First-principles data

| Compound | Functional | Result |
|---|---|---|
| Σ5(210) grain boundary in Cu with a vacancy at the tight site in a 2-fold supercell | PET-MAD (a learned potential) | energy of segregation per defect -1.03 eV; boundary energy γ 1.06 J m-2; grain boundary excess volume 0.282 Å |
| a Σ11(113) grain boundary in Ir with N in hole 1, in a 2-fold cell | PET-MAD (a learned potential) | energy of segregation per defect 0.436 eV; boundary energy γ 0.735 J m-2; grain boundary excess volume 0.324 Å |
| (11-24) GB in Ru with C inserted in interstice 3 | DFT-r2SCAN | energy of segregation per defect -0.399 eV; boundary energy γ 1.74 J m-2; grain boundary excess volume 0.546 Å; RA 0.6552 fΩ m² |
| O-doped Mo Σ3(110) twist GB (interstitial site 1) | PET-MAD (a learned potential, grain ang: 16, relaxed ang: 12) | energy of segregation per defect -1.91 eV; boundary energy γ -0.813 J m-2; grain boundary excess volume 0.287 Å |
| Σ3(112) grain boundary in Cu, second form, with S in hole 1 and C in hole 3 | PET-MAD (a learned potential) | energy of segregation per defect -0.574 eV; boundary energy γ 0.457 J m-2; grain boundary excess volume 0.814 Å |
| Cu Σ11(332) grain boundary with C at interstitial sites 1 and 2 | PET-MAD (a learned potential) | energy of segregation per defect -0.0927 eV; boundary energy γ 0.669 J m-2; grain boundary excess volume 0.400 Å |
| Si-doped Co Σ27(115) grain boundary (compact substitutional site) | PET-OMATPES (a learned potential) | energy of segregation per defect -0.409 eV; boundary energy γ 0.8 J m-2; grain boundary excess volume 0.745 Å |
| a Σ5(310) grain boundary in Mo with S in hole 1 and S in hole 3 | LDA (Quantum ESPRESSO, on a learned potential's structure) | energy of segregation per defect -2.04 eV; boundary energy γ -2.49 J m-2 |
| S-doped Ru (11-21) grain boundary (dopant at interstitial position 2, large-volume Ru site vacant, cell enlarged 2-fold) | PET-MAD (a learned potential) | energy of segregation per defect -1.68 eV; boundary energy γ 0.259 J m-2; grain boundary excess volume 0.336 Å |
| S-substituted W Σ3(110) twist grain boundary (loose site) | PET-MAD (a learned potential) | energy of segregation per defect -1.38 eV; grain boundary excess volume 0.692 Å |
| a Σ3(111) grain boundary in Cu with H in hole 2 | PET-MAD (a learned potential) | energy of segregation per defect 0.0464 eV; boundary energy γ 0.161 J m-2; grain boundary excess volume 0.586 Å |
| a (10-11) grain boundary in Ru with its tight atom taken out, in a 2-fold cell | r2SCAN (our DFT code, relaxing) | energy of segregation per defect -0.794 eV; boundary energy γ 1.84 J m-2; grain boundary excess volume 0.361 Å; RA 0.5882 fΩ m² |
| 2-fold supercell of the (10-11) ruthenium grain boundary with oxygen occupying interstice 2 | PET-MAD (a learned potential) | energy of segregation per defect -0.745 eV; boundary energy γ -0.0543 J m-2; grain boundary excess volume 0.325 Å |
| Σ17(530) grain boundary in W with Cl in hole 1 and Cl in hole 3 and its tight atom taken out | PET-MAD (a learned potential) | energy of segregation per defect -3.60 eV; boundary energy γ -1.70 J m-2; grain boundary excess volume 1.78 Å |
| Σ11(113) GB in Ir with interstitial H at site 1 | DFT-r2SCAN | energy of segregation per defect -0.416 eV; boundary energy γ 0.0539 J m-2; grain boundary excess volume 0.268 Å; RA 0.329 fΩ m² |
| Rh Σ5(210) GB with Si and P interstitials at sites 1 and 2, respectively | r2SCAN (our DFT code, on a learned potential's structure, coarse mesh) | energy of segregation per defect -0.72 eV; boundary energy γ 0.0351 J m-2 |